DFT results

| formula | symmetry | system | theory | remark | result |
|---|---|---|---|---|---|
| half-Heusler RuNbSb | - | substitutional tin on the antimony site | r²SCAN with HSE06 band edges | - | (0/-) charge transition level above the VBM 0.01 eV; (0/-) charge transition level below the CBM 1.01 eV |
| CaFe2O4-type Sc₂SrO₄ | - | substitutional lithium on the strontium site | DD-RSH-CAM | further charges may be stable | (+/-) charge transition level above the VBM 1.55 eV; (+/-) charge transition level below the CBM 4.98 eV |
| ZnNaPO₄ | P2₁/c, monoclinic | substitutional nitrogen on the oxygen site, Wyckoff position 4e at (0.31, 0.64, 0.09) | r²SCAN with HSE06 band edges | - | (0/-) charge transition level above the VBM 2.97 eV; (0/-) charge transition level below the CBM 2.90 eV |
| CaTa₂O₂₁P₆ | C2/m, monoclinic | calcium-site vacancy | r²SCAN with HSE06 band edges | further charges may be stable | (4+/3+) charge transition level above the VBM 0.16 eV; (4+/3+) charge transition level below the CBM 4.66 eV; (-/2-) charge transition level above the VBM 2.73 eV; (-/2-) charge transition level below the CBM 2.08 eV |